Computed values

GGA-PBEsol predicts that random vacancies on the Rh sublattice of RhSi in Pnma (3.0 per 100 lattice sites, or 6% of the Rh sites) has a typical nearest-neighbour Rh–Rh separation of 2.85 Å, a typical d_NN(Rh→Si) of 2.40 Å and a typical nearest-neighbour Si–Si separation of 2.64 Å.
GGA-PBEsol gives a-Rh20Al80 (melt-quenched) (remark: a learned potential made the glass) a typical distance from each Rh atom to its closest Rh neighbor of 3.36 Å, a representative nearest-Al distance for Rh atoms of 2.46 Å and a typical distance from each Al atom to its closest Al neighbor of 2.66 Å.
GGA-PBEsol predicts that a-Rh20Si80 (melt-quenched) (remark: a learned potential made the glass) has a typical distance from each Rh atom to its closest Rh neighbor of 2.87 Å, a representative nearest-Si distance for Rh atoms of 2.35 Å and a typical distance from each Si atom to its closest Si neighbor of 2.36 Å.